First-principles data

When the reaction Ni(tmeda)Cl2* → Ni(tmeda)Cl* + Cl* on Al/Ni-terminated NiAl(110) precovered with 3.0 CH3CH(CH2)CH3 per nm² (1.64 nm² cell, tmeda: tetramethylethylenediamine) is calculated with optB88-vdW//rev-vdW-DF2 (remark: the same calculation in rev-vdW-DF2 missed its lab check on clean surfaces' barriers; the barrier may be far too high, as the path may not begin at the reactant's lowest pose; any barrier to entering the layer is left out), the transition-state level on the energy profile, with the gas-phase reactant as zero is -1.03 eV.
We ran r2SCAN on a Pt substitutional on Ge (Pt(Ge)) in rutile germanium oxide (space group #136) (in its lowest form at each charge) (remark: not checked against measurements) and found that its minimum principal component of the elastic dipole tensor for q = 0 (positive = expansive) is 5.7 eV, its second-largest principal component of the elastic dipole tensor for charge state 0 (positive if the defect expands the lattice) is 7.3 eV and its maximum eigenvalue of the elastic dipole tensor Pij for q = 0 (positive = expansive) is 13.6 eV.
When the etch step (*N)3Si(OH) + H2O(g) + H2O(g) → (*N)2Si(OH)2 + *NH + H2O(g) (H2O breaking the Si-N back bond, with a second H2O as the proton's relay) on a-Si3N4 surface at coverages of 4.3 nm⁻² for NH2 and 4.3 nm⁻² for NH (at the Si that starts bonded to O at 1.65, N at 1.74, N at 1.75 and N at 1.77 Å, whose 1.75 Å bond breaks, 1.16 nm² cell) is calculated with r2SCAN+rVV10 (remark: one patch of a glass that a learned potential made; one site of one small amorphous model; the surface is metastable, as it has a lower form), the position of the slab's highest filled level prior to reaction, with the vacuum level set to zero is -4.68 eV, the vacuum-aligned LUMO level of the starting slab is -0.86 eV, the outward dipole moment of the cell at the TS relative to the unreacted surface is -0.25 e Å and the transition-state Hirshfeld charge of the reacting nitrogen atom is -0.27 e.
When Al(CH3CH(CH2)CH3)2Cp adsorbed on Al-terminated D023-ZrAl3(110) is calculated with r2SCAN+rVV10//rev-vdW-DF2 (remark: the same calculation in rev-vdW-DF2 missed its lab check on binding energies; some starts fell apart, so it may be short-lived), the harmonic Gibbs free energy of adsorption at 10 Pa and 200 °C is 0.12 eV, the harmonic Gibbs free energy of adsorption at 10 Pa and 300 °C is 0.43 eV and the harmonic Gibbs free energy of adsorption at 10 Pa and 400 °C is 0.72 eV.
When an O atom (bonded to 3 Al at 1.78 to 1.92 Å; 2.7 Å from the defect's centre; 0.5 Å into the amorphous Al2O3 from the interface) at interstitial O (charge -2; 0.4 Å into the amorphous SiO2 from the interface) in a stack of amorphous SiO2 with an amorphous Al2O3 overlayer is calculated with HSE06 (remark: one small model of the interface; includes a wider rearrangement of the stack; atoms move off their sites; a lower structure may be missing), the ground-state IAO charge of O is -0.93 e.
When the reaction In* + PEt3(g) → In(PEt3)* at a top In atom (originally bonded to 6 F) on InF3(01-12) (1.17 nm² cell) is calculated with r2SCAN+rVV10 (remark: not checked against measurements), the energy of reaction for ligand uptake is -1.69 eV.
We ran LAK ΔSCF on r2SCAN geometries on a Zn atom (neighbours O at 1.92, 1.95 and 1.96 Å; H at 1.57 Å; nearest metal Zn at 2.93 Å; 1.57 Å from the defect) at interstitial H (charge -1; as H on metal; nearest metals Zn at 1.6 Å, Zn at 1.7 Å, Zn at 2.8 Å, Zn at 3.1 Å and Zn at 3.2 Å) in amorphous Ga-Zn mixed oxide with a molar Ga-to-Zn ratio of 1:5 (remark: not checked against measurements; a learned potential made the glass; usually not the lowest form at this charge; includes a lasting rearrangement of the glass; without the cell's charged background, about 0.2 eV higher per unit of positive charge) and found that its Zn 2p BE shift vs. mean Zn BE of the defect-free film is -0.43 eV.
When substitutional Se next to substitutional Se (Se(Si)–Se(Si)) in elemental silicon-I (charge +1, spin 1/2, about D3d symmetry, nucleus: Se with 3 Si at 2.40 Å, part of the defect, 2.4 Å from the atom with the most spin, mean of 2 alike) is calculated with DD-PBE0 on HSE06 geometries (remark: probably depends on the cell's size; sensitive to the k-mesh), the atomic spin population (Voronoi partitioning) is 0.018 electrons.
When Ni/Mo(110) (single adatom, 3% biaxial compression) is calculated with transition-state theory on PBEsol with r2SCAN+rVV10's prefactor (remark: not checked against measurements), the hop frequency per pathway in the easiest direction at 25 °C is 61000 s⁻¹, the hop frequency per pathway in the easiest direction at 100 °C is 1.9e+06 s⁻¹, the hop frequency per pathway in the easiest direction at 250 °C is 9.8e+07 s⁻¹ and the hop frequency per pathway in the easiest direction at 400 °C is 8.6e+08 s⁻¹.
When a neutral Te atom on Ge's site in Cl-terminated Ge(001)-(2×1) (1.28 nm² cell) is calculated with r2SCAN+rVV10 (remark: this method missed its lab check; includes a rearrangement of the surface), the segregation energy from the ninth to the third atomic layer (under a dimer row), negative if favourable is -1.02 eV.
We ran optB88-vdW//rev-vdW-DF2 on the reaction Si3H8* → SiH3SiHSiH3* + H* on Ru/Si-terminated CsCl-type RuSi(110) precovered with 2.1 tmm per nm² (0.97 nm² cell, tmm: trimethylenemethane) (remark: the same calculation in rev-vdW-DF2 missed its lab check on clean surfaces' barriers; the surface itself rearranges; a bond is so stretched that an adsorbate may be little more than its pieces; the layer rearranges into a higher form than its reference, and a lower one may exist; the barrier may be far too high, as the path may not begin at the reactant's lowest pose) and found that its reverse barrier height, Eb,rev, from products at infinite separation on the surface is 0.68 eV.
We ran r2SCAN on a Zn atom (bonded to 4 O; 3.69 Å from the defect) at an O vacancy (charge +2; the missing O was bonded to 2 In and 1 Ga; nearest metals Ga at 2.3 Å, In at 2.5 Å, Zn at 2.6 Å, In at 2.9 Å and Zn at 3.2 Å) in amorphous InGaZnO4 quenched at 3 K/ps (remark: such values missed their lab check; a learned potential made the glass; includes a lasting rearrangement of the glass) and found that its QCC C_Q for Zn-67 is 19.3 MHz and its quadrupolar asymmetry parameter ηQ is 0.77.
When a Ga atom (bonded to 4 O at 1.85 to 1.89 Å) (the lower in coupling of 2 such) in amorphous In-Ga mixed oxide with a molar In-to-Ga ratio of 1:1 (defect-free, quenched sample 5) is calculated with r2SCAN (remark: such values missed their lab check; a learned potential made the glass), the ⁷¹Ga quadrupole coupling constant (C_Q) is -9.8 MHz and the quadrupolar asymmetry parameter ηQ is 0.27.
We ran r2SCAN+rVV10 on a shorted capacitor of polar (Pca21) Hf0.5Zr0.5O2 (001) between W(110) electrodes (8 cation planes thick, ordered alloy, bcc W strained to fit the film, single domain, polarization counted from cubic fluorite, with Sn in place of all the outermost cations at its top interface, polarized toward the top interface, at the interface that the polarization points away from) (remark: not checked against measurements; an interface reacted) and found that its vertical distance between the outermost film cations and the electrode's surface plane is 2.82 Å, its buckling of the interfacial electrode plane is 0.23 Å, its Q_Bader/A of the electrode's nearer half is 3.40 e/nm², its mean O Bader charge (outermost O sites of the film) is -1.25 e and its max. height of film O above the film's terminating cation layer is 1.49 Å.
We ran LAK on r2SCAN geometries on an O atom (bonded to 2 Ga and 1 Zn; 2.83 Å from the defect) at an O vacancy holding one H (charge -1; as H on metal; the missing O was bonded to 1 Ga and 2 Zn; nearest metals Zn at 1.5 Å, Zn at 2.1 Å, Ga at 2.7 Å, Ga at 2.9 Å and Ga at 3.4 Å) in amorphous Ga-Zn oxide (Ga:Zn = 1:1) (remark: such values missed their lab check; a learned potential made the glass; metals trap two of the electrons) and found that its ¹⁷O C_Q is 4.05 MHz.
When the reaction Hf* + 4 F* + CH3OH(g) → Hf vacancy + HfF3(OCH3)(g) + HF(g) at a top Hf atom (originally bonded to 6 F) on HfF4(-111) surface (1.78 nm² cell) is calculated with HSE06-D3(BJ)//r2SCAN+rVV10 (remark: r2SCAN+rVV10 missed its lab check on which materials etch), the overall energy of reaction per atom etched is 3.11 eV.
We ran detailed balance with unit sticking on optB88-vdW//rev-vdW-DF2 on surface-bound CH3N(CH3)CHCH2 on aluminum-terminated Ni2Al3(10-11) (remark: the same calculation in rev-vdW-DF2 missed its lab check on binding energies) and found that its log10(kd/s⁻¹) for desorption at 200 °C is -4.8, its log10(kd/s⁻¹) for desorption at 300 °C is -0.6 and its log10(kd/s⁻¹) for desorption at 400 °C is 2.3.
We ran RPBE-D3(0) on r2SCAN+rVV10 geometries on one N atom on suspended 1H-MoS2 monolayer with a closest-spaced top–bottom pair of S vacancies (remark: r2SCAN+rVV10 missed the one such barrier measured; bonds of the sheet break open; partly strain, at r2SCAN+rVV10's lattice constant) and found that its ΔE from the free atom to the saddle point for through-sheet diffusion is -6.11 eV, its energy of the penetration transition state referenced to ½ N2 is -1.08 eV and its ΔETS (permeation, pristine-sheet adatom reference) is -4.69 eV.
When the reaction CH3CHNHCH3* → CH3CNHCH3* + H* on Co/Si-terminated CoSi2(110) is calculated with RPBE//rev-vdW-DF2, the activation barrier relative to the adsorbed reactant is 1.25 eV.
We ran DD-PBE0 on HSE06 geometries on a Co substitutional on La (Co(La)) in A-type lanthanum(III) oxide (charge +2, spin 3, about Cs symmetry, nucleus: Co with 4 O at 1.79 to 1.84 Å, part of the defect and with the most spin) (remark: transition-metal guests' couplings missed their lab check; a lower, rearranged state exists; the orbital term is left out, and may be large) and found that its A_iso(⁵⁹Co) is -118 MHz and its ⁵⁹Co dipolar hyperfine term A_dip (A∥ = A_iso + 2A_dip) is -2.21 MHz.
We ran r2SCAN on Mn substituting for Al at the (110) antiphase boundary in AlIr (space group #221) (with a shift of 1/2[1-11], after sliding sideways from the ideal structure) and found that its m_Mn at the fault-plane nearest site is 3.67 μ_B and its local magnetic moment on Mn in the bulk-like region away from the fault is 3.82 μ_B.
When a Cr substitutional on Ga (Cr(Ga)) in monoclinic gallia (octahedral Ga site, charge +1, 2 unpaired electrons, no free-carrier scattering, 1e20 defects/cm³) is calculated with HSE06 (partly with r2SCAN force constants) + T-matrix and Boltzmann transport (remark: the same calculation in r2SCAN missed its lab check on dopants that give free carriers; the defect's scattering is probably a little low; leaves out scattering by the defect's spin or reorientation; the change in the bonds probably reaches beyond the atoms calculated), the ⟨τph-def⁻¹⟩ at 1.5 THz is 9.1 ns⁻¹, the ⟨τph-def⁻¹⟩ at 2 THz is 55 ns⁻¹, the ⟨τph-def⁻¹⟩ at 3 THz is 57 ns⁻¹, the ⟨τph-def⁻¹⟩ at 4 THz is 38 ns⁻¹ and the ⟨τph-def⁻¹⟩ at 6 THz is 45 ns⁻¹.
We ran PBEsol on HSE06 geometries on Cu on Ga's site in zinc-blende GaP (space group F-43m) (charge 0, spin 1, about C3v symmetry, nucleus: Ga with 4 P at 2.36 to 2.38 Å, 3.81 Å from the atom with the most spin, mean of 6 alike) (remark: sensitive to the k-mesh; the isotropic part lacks core polarization) and found that its isotropic hyperfine parameter a(⁶⁹Ga) is -2.27 MHz and its dipolar hyperfine coupling T(⁶⁹Ga) (A∥ = A_iso + 2T) is 2.50 MHz.
We ran r2SCAN ΔSCF on a W atom (bonded to 1 O at 2.06 Å and 10 W at 2.69 to 3.25 Å; bonded to the added O; 4.4 Å into the electrode from the electrode's other outer plane) at interstitial O (3.3 Å into the electrode from the electrode's outer plane) in a stack of amorphous Al2O3 layer between (110)-oriented tungsten electrodes with an additional 6.2 oxygen atoms per square nanometre (remark: atoms' shifts narrowly missed their lab check; one small model of the interface; the stack has a lower, rebuilt form) and found that its W 4f core-level shift relative to the same atom in the defect-free structure is 0.22 eV.